With DFT-LDA, we obtain for monoclinic Ca2SiSe2S2 (Cc) a calculated E_gap of 2.63 eV.
As measured, unstrained AgInS2 (chalcopyrite, I-42d) has a band gap of 1.9 eV (direct, at unspecified low temperature, electroreflectance). Calculations on chalcopyrite AgInS2 ([100]–[001] shear strain: +4.5%) with r2SCAN meta-GGA yield a calculated E_gap of 0.81 eV.
With HSEsol, we obtain for Mg2Pd3Sb (P-3m1) (-1.2% biaxial strain in the (0001) plane) a calculated E_gap of 0.00 eV.
With HSE06 hybrid DFT, we obtain for rhombohedral WHfS2Se2 (R3m) a calculated E_gap of 0.00 eV.